DFT-LDA run on tetragonal LaSn2Pb in No. 123 finished: E_form = -0.6 eV per atom
PET-OMAD-S (machine-learned potential) run on HfWTiC in P-6m2 finished: E_form = -0.3 eV per atom
DFT (PBE) run on Cr3Si-type Nb3Sb (remark: doubtful: it includes the strain energy of another functional's geometry) finished: E_form = -0.3 eV per atom
revPBE run on ScAuAl in P63mc finished: E_form = -0.7 eV per atom
DFT (PBEsol) run on tetragonal NbZrN2 in No. 129 finished: E_form = -1.5 eV per atom
r2SCAN meta-GGA run on sphalerite ZnSe finished: E_form = -0.8 eV per atom; vs experiment: formation enthalpy = -163 kJ/mol (298 K)
PET-OMAD-S (machine-learned potential) run on tetragonal LiAgSb2 in No. 129 finished: E_form = -0.2 eV per atom
PET-OMAD-S+D3(BJ) (machine-learned potential) run on tetragonal MgGeAs2 in No. 122 finished: E_form = -0.2 eV per atom
DFT (PBEsol) run on AuCu3-type LaSn3 finished: E_form = -0.7 eV per atom; vs experiment: formation enthalpy = -253.6 kJ/mol
DFT (PBEsol) run on orthorhombic Sc2InYN4 in No. 65 finished: E_form = -1.4 eV per atom
PET-OMAD-S (machine-learned potential) run on La4P3Te in Pm-3m finished: E_form = -1.4 eV per atom
rSCAN run on rhombohedral NaSbTe2 in No. 166 finished: E_form = -0.5 eV per atom